1. SiC (P63mc), Ge on C's site at the triple Shockley stacking fault (5,3) on (0001), 4H polytype, Zhdanov numbers counted towards the Si face, charge 0: r2SCAN (VASP) relaxation volume far from the fault 16.6 Å3
2. monoclinic HfO2 (P21/c), Si on Hf's site next to interstitial N, in its lowest form at each charge: DD-r2SCAN (remark: not checked against measurements) relaxation volume at charge -1, Fermi level at the top of the valence band 11.1 Å3, trace of the relaxation volume tensor for q = -1, EF at the CBM 9.9 Å3, sensitivity of the defect formation energy to biaxial tensile strain in the (001) plane, charge state -1, electron chemical potential at the VBM -143 meV/%, strain coefficient of the formation energy for uniaxial stress along [100], tension positive, charge state q = -1, EF = VBM -101 meV/%